optB88-vdW//r2SCAN+rVV10 run on amorphous SiO2 film surface with an areal OH density of 4.1/nm², reaction [C4H12NSi]* + Mo(PhEt)2 → [C4H12NSi]Mo(PhEt)* + PhEt (Mo(PhEt)2 = bis(ethylbenzene)molybdenum) at a full inhibitor layer of bis(dimethylamino)dimethylsilane (bound by SiMe2(NMe2)2 + H* → SiC4H12N* + C2H7N; 2.1 per nm²), less one molecule per cell,, A = 1.45 nm² per cell (remark: not checked against measurements; a lower path may exist; from a constrained structure, not a true saddle; one patch of a glass that a learned potential made; the reference layer relaxed to a lower form; the slab has a lower form) finished: transition-state energy relative to the separated reactants = 1.20 eV, reaction barrier from the adsorbed state = 2.46 eV